Computed values

Compound  Symmetry  Case  Method  Remark  Result
the reaction AlH2(acac)* → AlH2* + acac* on Al/Cu-terminated θ-CuAl2(101)  -  acac: acetylacetonate  harmonic transition-state theory on RPBE//rev-vdW-DF2  DFT didn't follow the whole path  log10(kf/s⁻¹) at 200 °C 7.1; log10(kf/s⁻¹) at 300 °C 8.3; log10(kf/s⁻¹) at 400 °C 9.2; log10 of the backward rate constant in site⁻¹ s⁻¹ at 300 °C and unit coverages 6.5; log10 of the reactive sticking probability at 300 °C -12.4
hydroxylated α-Al2O3(0001) surface with 15.3 bridging OH groups per nm²  -  C atom (bonded to 2 H, O and C; C-O 1.40 Å, C-C 1.52 Å) of intact adsorbed Ti(OEt)4, surface concentration Γ = 0.73 nm⁻²  r2SCAN ΔSCF on r2SCAN+rVV10 geometries  its lab check passed, but had no case like this  C 1s BE (vs. E_vac of the adsorbate-free surface, one-point calibration to experiment) 291.61 eV
polar orthorhombic Hf0.5Zr0.5O2 (No. 29) with 1.56% of the anions replaced by C and 1.56% of the O sites vacant to balance charge  -  fully relaxed, single Hf16Zr16CO62 SQS  DFT-LDA  -  tr(ε^S)/3 (static, relative) 24.8; static dielectric constant along the long a axis at fixed strain 20.3; static dielectric tensor component ε22 at constant strain 27.2; static dielectric constant along the polar c axis at fixed strain 26.8
AlAs  F-43m  Al knock-on, 144-atom simulation box at 0 K, individual trajectory at recoil energy 17.2 eV, 4 bonded As neighbours, impulse along [1 1 0.17] at 28° to the direction towards one of them, Al atom 4.0 Å forward along the recoil axis and 0.5 Å off it  RPBE on r2SCAN geometries  not checked against measurements  stored energy E_stored of the displacement damage after structural relaxation 4.70 eV
InGaZnO4  -  O knock-on, Ga/Zn-ordered layered cell with b shortest and c longest, coordinated by 3 In and 1 Zn, 182-atom cell, 0 K, kick tilted about 3° from [100], 60° off the closest bond direction, missing the In atom 3.9 Å downrange by 0.9 Å, one MD trajectory at 14.3 eV recoil energy  RPBE on r2SCAN geometries  not checked against measurements; may depend on the k-points and the cell's size  stored energy E_stored of the displacement damage after structural relaxation 5.79 eV
zircon-type HfSiO4  -  V(O)-Si(Hf) associate, q = 0  r²SCAN  such values missed their lab check, which had only other elements; the frozen core may make Hf's shifts 10 to 20% too large  ΔEB(Hf 4f) w.r.t. perfect bulk (initial-state approx., 1 atom, 2.8 Å from defect center) -0.05 eV
reaction SiH2Cl2* → SiHCl2* + H* on Si-terminated PtSi(011) (axes b < a < c) precovered with 17.7 Pt per nm²  -  A = 1.58 nm²  harmonic transition-state theory on RPBE//rev-vdW-DF2  -  log10 of the reactive sticking probability at 300 °C -6.8
Si–O scission by 2 HF(aq) in the Si(OH)F2-OSi(OH)3 cluster representing SiO2  -  3 extra explicit H2O, [preassociated etchant] = 1 M, associative mechanism  r2SCAN-D4/SMD//B3LYP-D4  this method missed its lab check; in ωB97M-V/SMD it lies below a neighboring minimum, so is no barrier from that side  TS4 Gibbs energy ΔG referenced to the separate reactants at 25 °C (transfer of hydrogen) -14.4 kJ/mol
C  Fd-3m  titanium replacing carbon at the Shockley partial of 90° character, Burgers vector 1/6⟨112⟩, line along ⟨110⟩, glide plane (111), core structure: glide set, with the double-period reconstruction, one defect per 10.1 Å of line  r²SCAN  -  nearest-neighbor distance of Ti at the dislocation core, charge state 0 1.87 Å; Löwdin atomic charge of Ti at the dislocation core (defect charge state 0) 0.95 e; core-centre distance of the minimum-energy site, charge 0 2.3 Å; Voronoi excess volume, before segregation, of its most favourable core site at charge 0 9.0 %
otherwise clean germanium (001)-(2×1) surface  -  reaction CH2* → CH* + H* (decomposition of an adsorbed fragment; the group's H moves to a surface Ge atom that is two bonds from its site) bridging the two atoms of one dimer (Ge and Ge), surface supercell of 2.56 nm²  r2SCAN+rVV10  not checked against measurements; the initial surface has a lower form; the surface rearranged as it relaxed  ΔE_rxn, product at the best site found 0.71 eV
a-HfO2 on a-InGaZn4O7  -  Zn atom (bonded to 4 O at 1.95 to 2.06 Å; 2.6 Å from the defect's centre; 1.8 Å into the amorphous InGaZn4O7 from the interface) at an O vacancy (charge +2; 0.6 Å into the amorphous InGaZn4O7 from the interface) in a stack  r2SCAN ΔSCF on HSE06 geometries  atoms' shifts narrowly missed their lab check; one small model of the interface; includes a wider rearrangement of the stack  Zn 2p CLS vs. mean BE inside defect-free a-InGaZn4O7 -0.09 eV
polar orthorhombic Hf0.5Zr0.5O2 whose cation sites are 6.25% La and 3.12% Ce, with 1.56% of the O sites vacant to compensate  -  all stresses relaxed to zero, one SQS model Zr15Hf14La2CeO63, homogeneous (not domain-wall) switching with polar and spacer layers swapped  r²SCAN  the same calculation in r2SCAN+rVV10 missed its lab check; real films switch at far lower fields  Ec (intrinsic, max. path slope, forward) 9.6 MV/cm; theoretical intrinsic coercivity from the steepest slope of the polarization-reversal path, backward 8.0 MV/cm
zinc-blende ZnSe  F-43m  V(Se)-V(Se) associate, q = +2  r²SCAN  -  Bader effective charge of an individual Se atom at a distance of 4.0 Å from the defect center -0.79 e; mean net Bader charge of 2 zinc atoms located 4.1 Å from the center of the defect (algebraically lower of 2 site types there) 0.76 e; Bader charge of one Zn atom 4.1 Å from the defect center (higher value of the 2 types at that distance) 0.80 e; Bader effective charge of an individual Zn atom at a distance of 4.2 Å from the defect center 0.77 e; average Bader charge of 2 Zn atoms 4.4 Å from the defect center 0.80 e; Bader effective charge of an individual Zn atom at a distance of 4.6 Å from the defect center 0.81 e
Cu  Fm-3m  cleavage along a (111) plane doped with Mn at Cu sites, 6.03 Mn atoms/nm² (1 per 3 primitive surface cells), charge-neutral supercell, cleaved between atomic layers 2.06 Å apart  RPBE on rescaled r2SCAN geometries  the same calculation in r2SCAN missed its lab check  change in relaxed ideal work of fracture per Mn atom (energy at the new surface minus that in the bulk, negative if embrittling) 0.09 eV; relative change in relaxed work of separation with respect to the pure crystal 3.6 %
gaseous W(CH3O)2Cl3  -  -  ωB97X-D3(BJ)  -  total dipole moment 3.95 D
a-SiO2 with an areal Si-CH3 density of 4.1 per nm²  -  one impact of a neutral 25 eV Kr atom, normal incidence, aimed 0.1 Å from the highest Si atom, on a line passing 1.28 Å from H 1.7 Å above the top and 1.40 Å from C 0.8 Å above the top, slab at 0 K  r2SCAN molecular dynamics  one trajectory, not a mean; a learned potential made the glass  Kr projectile depth at deepest penetration (from the topmost host atom, positive downward) -0.76 Å; projectile–C distance of closest approach 2.32 Å; projectile–H distance of closest approach 2.00 Å; projectile–O distance of closest approach 2.01 Å; projectile–Si distance of closest approach 1.80 Å
the gas-phase dissociation Ti(NMe2)3(OSiH3)⁺ → Ti(NMe2)3⁺ + SiH3O  -  -  ωB97M-V//ωB97X-D3(BJ)  not checked against measurements  dissociation energy D_0 3.93 eV
bare Co(0001)  -  F atom (bonded to C; one of 6 alike) of intact adsorbed hexafluorobutadiene, coverage 1.19 per nm²  PBEsol ΔSCF on r2SCAN+rVV10 geometries  not checked against measurements  ΔEB(F 1s) + Φ(adsorbate-free surface), relative to the average over 6 F bonded to C in gaseous C4F6 -3.23 eV
hydroxylated h-La2O3(0001) slab carrying 10.0 OH groups per nm²  -  band of the Hf-O stretch of O bonded to Hf and three La (mixed with the La-O stretch of O bonded to Hf and three La; one mode per cell) at the reacting site before the step O-H* + O-HfCl3* → (O)2HfCl2* + HCl (earlier: HfCl4 binds at O-H and loses Cl as HCl), simulation cell of 1.2 nm²  GGA-PBEsol  not checked against measurements; one of several forms of this termination; rough, from few k-points  per-cell infrared absorption intensity summed over x and y in the surface plane 48 km/mol
O adsorbed on clean Ir(111), coverage 23.6 nm⁻²  -  cell area 0.76 nm²  r2SCAN+rVV10  a rebuilt layer, which a real surface needn't reach; r2SCAN+rVV10's magnetism here may be an artefact  ⟨q_Bader⟩ before modification, surface Ir sites taking up 1 added O 0.05 e; q_Ir from Bader analysis, averaged over surface Ir with 1 bonded added O, after modification 0.26 e; dbb(Ir–Ir), mean over intact back bonds, before modification, surface Ir bonded to 1 added O 2.709 Å; average length of the unbroken Ir–Ir back bonds after surface modification, for surface Ir atoms with 1 added O attached 2.690 Å
w-AlN  -  H(i)-Zn(Al) associate, μ_tot(q = -1) = 1 μB, μ_tot(q = -2) = 0 μB  HSE06 + one-dimensional multiphonon theory  one charge is never the lowest (negative U); the pair isn't bound at some charges; such values missed their lab check badly, and real capture can be far faster  electron capture cross section by direct multiphonon emission at 300 K for the defect in charge state -1 1.4e-18 cm²; electron capture cross section by direct multiphonon emission at 150 K for the defect in charge state -1 2.1e-19 cm²; electron capture cross section by direct multiphonon emission at 450 K for the defect in charge state -1 4.8e-18 cm²; direct multiphonon electron capture coefficient at 300 K for the defect in charge state -1 2.9e-11 cm³/s; Eσ for electron capture near 300 K, initial charge state q = -1 0.08 eV
amorphous In-Ga-Zn-O (In:Ga:Zn = 3:1:1)  -  Ga atom (bonded to 4 O; 3.63 Å from the defect) at an O vacancy (charge +2; the missing O was bonded to 1 In, 1 Ga and 1 Zn; nearest metals In at 2.1 Å, Ga at 2.1 Å, Zn at 2.4 Å, In at 3.2 Å and Ga at 3.3 Å)  r²SCAN  not checked against measurements; a learned potential made the glass; without the cell's charged background, about 0.2 eV higher per unit of positive charge; with the core hole its sign may differ  Ga 1s XPS binding energy shift (initial-state approximation) referenced to the mean of all Ga sites in the defect-free film 0.15 eV; initial-state gallium 1s core-electron binding energy minus that of the same atom without the defect -0.10 eV
amorphous In-Ga-Zn-O (In:Ga:Zn = 2:1:3)  -  O atom (neighbours Ga at 1.86 Å (which has 4 O), Zn at 2.10 Å (4 O), Zn at 2.19 Å (4 O), In at 2.19 Å (5 O); 2.37 Å from the defect) at an O vacancy (charge 0; the missing O was bonded to 2 In, 1 Ga and 1 Zn; nearest metals In at 1.9 Å, In at 2.2 Å, Ga at 2.4 Å, Zn at 3.0 Å and Zn at 3.4 Å)  LAK with a full core hole on r2SCAN geometries  such values missed their lab check; a learned potential made the glass; includes a lasting rearrangement of the glass  defect-induced shift of the same atom's O K-edge onset -0.62 eV; change in oxygen K-edge X-ray absorption centroid energy from that of the same atom without the defect -0.32 eV
the aqueous equilibrium [Ru(OH)4(H2O)2] + C2H2O4 ⇌ [RuO(C2O4)(H2O)3] + 2 H2O  -  ligand, in any protonation state: oxalate  ωB97M-V/SMD//B3LYP-D4 with no outer waters  not checked against measurements, and ωB97M-V/SMD's mean absolute error on binding constants is 9.3 log units  common logarithm of the reaction equilibrium constant at 25 °C 15.1; standard Gibbs free energy of reaction at 25 °C -86.1 kJ/mol